Computed values

At the r²SCAN+rVV10 level, K4O(O2) (space group C2/m) shows a net magnetic moment μ of 0.00 μB/atom.
At the r²SCAN level, LaCH (space group C2/m, no. 12) shows a density ρ of 5.15 g cm⁻³, a decomposition energy ΔE_d (compound minus competing phases) of -25 meV per atom and a density of states at the Fermi level of 0.30 per eV per atom.